[r²SCAN+rVV10] amorphous Ge0.33Te0.31Se0.36 (remark: a learned potential made the glass): gravimetric density = 4.792 g/cm3, elastic modulus (E) = 18.536 GPa, ⟨CN⟩ = 2.663, mean nearest-neighbour bond distance = 2.509 angstrom, formation energy per atom = -0.079 eV atom⁻¹
[r²SCAN+rVV10] amorphous Ge31Se52Te17 (remark: a learned potential made the glass): clamped-ion relative permittivity = 7.49, total static dielectric constant = 10.8
[hybrid DFT (HSE06)] amorphous Al–N (50 at.% Al and 50 at.% N), Cl interstitial (Cl_i) (remark: this method missed its lab check in oxides; a learned potential made the glass): σ of the vertical level E − E_V over sites, q = 0 → -1 = 0.18 eV
[r²SCAN+rVV10] amorphous In0.61Si0.2Mg0.19O1.505 (remark: a learned potential made the glass): vibrational specific heat (harmonic, T = 500 K) = 0.527 kJ/(kg K), vibrational specific heat (harmonic, T = 600 K) = 0.547 kJ/(kg K)